First-principles data

Crystal & Symmetry & System & Method & Remark & Result \\
\hline
AuVO3 & R-3 & - & PBEsol & doubtful: the cell is unstable against strain in DFT & elastic stiffness coefficient c$_{11}$ 198.3 GPa; elastic stiffness coefficient c$_{12}$ 139.2 GPa; elastic stiffness coefficient c$_{13}$ 97.85 GPa; elastic stiffness coefficient c$_{33}$ 154.6 GPa; elastic stiffness coefficient c$_{44}$ -30.82 GPa \\
Sn2Ge5Se3Te4 & Cm & - & r2SCAN & - & mean atomic volume 28 Å³ per atom \\
Ca2BiI & R-3m & on the lattice of Sr2BiI & TASK & - & hole effective mass (harmonic mean over directions) 0.616 m0 \\
Pt$_{4}$Ni$_{5}$ & No. 139 & - & r2SCAN & - & magnetization M 0.6 Bohr magnetons per atom \\